monoclinic BiGaTi2S6 (P21/m) by DFT-HSE06 -> calculated minimum direct energy gap 1.02 eV
monoclinic Cs3Tb2YTe6 (C2/m) by r²SCAN+rVV10 (remark: 4f levels left out) -> E_hull 2 meV/atom, ρ 5.58 g/cm3, formation energy per atom including spin-orbit coupling -1.657 eV per atom
tetragonal SmMg2H7 (P41212) by GW (G₀W₀@r²SCAN) (remark: 4f levels left out) -> calculated energy band gap 4.12 eV
tetragonal BaLaCuO2(BO3) (P4bm) by DFT-r2SCAN -> B/G 1.95, longitudinal sound velocity vL 5.68 km s⁻¹, shear wave velocity 3.14 km s⁻¹, average sound velocity 3.49 km s⁻¹, θD 443 K, amorphous limit of the lattice thermal conductivity 1.2 W/(m·K)
rhombohedral ZnSnAs2 (R3m) by r²SCAN+rVV10 -> zinc electric field gradient (Vzz) 7.18 ×10²¹ V/m², Zn quadrupolar asymmetry parameter ηQ 0.00, magnitude of e²qQ/h at the Zn site 21.2 MHz, highest ν_NQR(Zn) 6.35 MHz, tin electric field gradient (Vzz) -10.3 ×10²¹ V/m², Sn quadrupolar asymmetry parameter ηQ 0.00
orthorhombic MnPd5Zn6 (Immm) by DFT-r2SCAN -> mean Bader effective charge QB of Mn 0.68 e, mean Bader effective charge QB of Pd -0.56 e, mean Bader effective charge QB of Zn 0.36 e
V2RhPt5 (Pbam) by DFT-r2SCAN -> formation energy per atom -0.51 eV per atom
hexagonal Y3Ir2PdSn3 (P-62m) by DFT-r2SCAN -> unscreened Drude plasma energy 3.73 eV, smallest principal value of unscreened ħω_p 2.59 eV, lowest plasmon energy ħω_pl 14.45 eV, solar-weighted absorptance of an optically thick sample 47 %, light transmittance τv of a 10 nm layer 28 %, width of the hyperbolic frequency range 0.00 eV
rhombohedral K2Hf(BO3)2 (R-3m) by r²SCAN + SOC -> energy separation of the spin-split valence bands 0.00 meV, valence-band spin-splitting strength αv 0.00 eV Å, energy separation of the spin-split conduction bands 0.00 meV, conduction-band spin-splitting constant α 0.00 eV Å
orthorhombic Sr2PdGa5 (Cmcm) by DFT-r2SCAN -> Sr 4d partial density of states at the Fermi level per eV per Sr atom 0.22, Pd 4d partial density of states at the Fermi level per eV per Pd atom 0.12, Ga 4s partial density of states at the Fermi level per eV per Ga atom 0.029, Ga 4p partial density of states at the Fermi level per eV per Ga atom 0.23
monoclinic C12H10HgSe2 (P21/c) by r²SCAN+rVV10 -> Se 4p-band center vs. VBM (occupied states) -2.26 eV
hexagonal IrZn3 (P63/mmc), Ir-193 Mossbauer data by DFT-r2SCAN -> Ir isomer shift relative to Ir metal -0.51 mm/s
Ag2CuCdBr6 (P1) by r²SCAN+rVV10 -> formation energy per atom -0.56 eV per atom
tetragonal La2YNi2B2N3 (I4/mmm) by DFT-r2SCAN -> 3d orbital population per Ni atom (occupied states) 8.7, mean energy of the filled nickel 3d states measured from the Fermi level -2.49 eV, 2p orbital population per B atom (occupied states) 2.2, mean energy of the filled boron 2p states measured from the Fermi level -4.39 eV, 2p orbital population per N atom (occupied states) 4.0, mean energy of the filled nitrogen 2p states measured from the Fermi level -3.71 eV
orthorhombic K3CuH4 (Pmmn) by DFT-r2SCAN (remark: elastically unstable) -> elastic constant C11 35.5 GPa, elastic constant C12 13.0 GPa, elastic constant C13 5.7 GPa, elastic constant C22 41.9 GPa, elastic constant C23 17.5 GPa, elastic constant C33 36.0 GPa
orthorhombic Cr2AlB2 (Cmmm) by r²SCAN + SOC -> magneto-crystalline anisotropy energy density K_MCA 0.27 MJ/m³, MCA energy 0.039 meV per magnetic atom
tetragonal MgMn2Rh3 (P4/mmm) by DFT-r2SCAN (remark: metallic, and in good metals electrons carry most of the heat) -> B/G 1.99, longitudinal sound velocity vL 5.49 km s⁻¹, shear wave velocity 3.01 km s⁻¹, average sound velocity 3.36 km s⁻¹, θD 413 K, amorphous limit of the lattice thermal conductivity 1.1 W/(m·K)
orthorhombic Sr3Ni2Ge3 (Cmcm) by DFT-r2SCAN -> closest Ni–Ge contact distance 2.40 angstrom, closest Sr–Ge contact distance 3.09 angstrom, closest Sr–Ni contact distance 3.19 angstrom
C9H9N5O3 (Cc) by r²SCAN+rVV10 -> E_hull 399 meV/atom, atomisation energy per atom 4.80 eV per atom, ρ 1.55 g/cm3
hexagonal Zr2Rh3Al (P63/mmc) by DFT-r2SCAN -> aluminum electric field gradient (Vzz) -2.16 ×10²¹ V/m², Al quadrupolar asymmetry parameter ηQ 0.00, magnitude of e²qQ/h at the Al site 7.67 MHz, highest ν_NQR(Al) 2.30 MHz
orthorhombic W3FeB3 (Cmcm) by DFT-r2SCAN -> unsigned on-site spin magnetic moment (Fe, w/ SOC) 1.55 μB, net spin moment μS from a spin-orbit calculation 1.49 μB per formula unit
orthorhombic BaNiSi (Pnma) by DFT-r2SCAN -> imaginary part of the interband dielectric function at 0.5 eV 43, imaginary part of the interband dielectric function at 0.75 eV 49, imaginary part of the interband dielectric function at 1 eV 31, imaginary part of the interband dielectric function at 1.25 eV 15, imaginary part of the interband dielectric function at 1.5 eV 11, imaginary part of the interband dielectric function at 2 eV 9.4
Hf4FeCo3 (I4/mmm) by DFT-r2SCAN -> imaginary part of the interband dielectric function at 0.5 eV 28, imaginary part of the interband dielectric function at 0.75 eV 14, imaginary part of the interband dielectric function at 1 eV 14, imaginary part of the interband dielectric function at 1.25 eV 14, imaginary part of the interband dielectric function at 1.5 eV 13, imaginary part of the interband dielectric function at 2 eV 15
monoclinic Hf2Rh3Al9 (C2/c) by DFT-r2SCAN -> closest Rh–Al contact distance 2.46 angstrom, closest Hf–Al contact distance 2.91 angstrom
Hg2TeS (I-42d) by r²SCAN+rVV10 -> 3p orbital population per S atom (occupied states) 5.0, mean energy of the filled sulfur 3p states measured from the Fermi level -3.12 eV
RhAgZn2 (P4/mmm) by DFT-r2SCAN -> reflectance at a wavelength of 450 nm 50 %, reflectance at a wavelength of 550 nm 61 %, reflectance at a wavelength of 633 nm 59 %, reflectance at a wavelength of 650 nm 59 %
Ta2Nb5W (I4/mmm) by DFT-r2SCAN -> ρλ along the worst axis 7.07 ×10⁻¹⁶ Ω m²
tetragonal Rb2KSbS4 (I-42m) by r²SCAN+rVV10 shifted to the HSE06 gap -> refractive index perpendicular to the c axis at 589 nm 2.07, index of refraction for c-polarized light (589 nm) 2.08
tetragonal YRuPdGe2 (I-4m2) by DFT-r2SCAN -> imaginary part of the interband dielectric function at 0.5 eV 49, imaginary part of the interband dielectric function at 0.75 eV 29, imaginary part of the interband dielectric function at 1 eV 33, imaginary part of the interband dielectric function at 1.25 eV 25, imaginary part of the interband dielectric function at 1.5 eV 21, imaginary part of the interband dielectric function at 2 eV 14
Ta2InC (P63/mmc) by DFT-r2SCAN -> unscreened Drude plasma energy 4.56 eV, smallest principal value of unscreened ħω_p 3.22 eV, lowest plasmon energy ħω_pl 18.78 eV, solar-weighted absorptance of an optically thick sample 47 %, light transmittance τv of a 10 nm layer 27 %, width of the hyperbolic frequency range 0.00 eV
orthorhombic LiCuPu2O8 (Cmmm) by r²SCAN+U -> Cu 3d partial density of states at the Fermi level per eV per Cu atom 0.011, Pu 6d partial density of states at the Fermi level per eV per Pu atom 0.006, Pu 5f partial density of states at the Fermi level per eV per Pu atom 0.11, O 2p partial density of states at the Fermi level per eV per O atom 0.017
monoclinic C12H14Cl2O4 (C2/c) by r²SCAN+rVV10 shifted to the HSE06 gap -> calculated absorption threshold measured from the band-gap energy 0.49 eV, E_onset (direct absorption, α = 10/μm) 3.03 eV, absorption coefficient at 589 nm from direct transitions 0.00 per μm, ideal solar cell efficiency for a 0.5 μm thick absorber with direct absorption only 5.9 %